Computed values

We ran HISS on Ti$_{6}$Ga$_{2}$C(111) [Fm$\bar{3}$m, No. 225] (4.7 Å thick) (remark: doubtful: it includes the strain energy of another functional's geometry) and found that its surface energy is 1.70 J/m².
We ran SevenNet-l3i5 (machine-learned potential) on a neutral Cu vacancy (V$_{Cu}$) in ordered CuIn$_{0.5}$Ga$_{0.5}$O$_{2}$ [P$\bar{3}$m1, No. 164] (supercell size: 32 atoms, reference: pure elements) and found that its defect formation energy is 0.74 eV.